Within DFT-PBEsol, As diffusion along the Σ11 (113)[1-10] symmetric tilt grain boundary in fcc Rh (remark: the same calculation in r2SCAN missed its lab check) is found to have an energy of the segregated solute minus that at its most stable site in bulk Rh of -0.50 eV.